First-principles data

[rev-vdW-DF2] S substituted for one N atom 2.1 Å below the TiN(100) surface (remark: this method missed its lab check on pure metals): substitution energy (S taken from gaseous H2S minus H2, N returned to gaseous NH3 minus 3/2 H2) = 2.80 eV, segregation energy E_seg with respect to the same type of site at a depth of 4.3 Å (negative if this site is favoured) = 0.22 eV
[BEEF-vdW on rescaled rev-vdW-DF2 geometries] single Sc_Si defect 0.5 Å beneath the Si-terminated t-MoSi₂(112) surface, off-site relaxation of Sc (remark: the same calculation in rev-vdW-DF2 missed its lab check on pure metals): ΔE_sub (Sc from Sc(s), Si to Si(s)) = -0.87 eV, segregation energy E_seg with respect to the same type of site at a depth of 4.4 Å (negative if this site is favoured) = -1.77 eV
[rev-vdW-DF2] substitutional Sn at the Si site 0.7 Å below the Si/Ti-terminated TiSi(210) surface, axis convention b < c < a (remark: this method missed its lab check on pure metals): substitution energy referenced to solid α-Sn and solid Si = 0.87 eV, segregation energy E_seg with respect to the same type of site at a depth of 5.0 Å (negative if this site is favoured) = -1.02 eV
[RPBE on r2SCAN geometries] Li_W substitutional defect in amorphous WSi₂, arithmetic mean over sites (remark: not checked against measurements; a learned potential made the glass): substitutional formation energy referenced to bulk Li and bulk W = 0.65 eV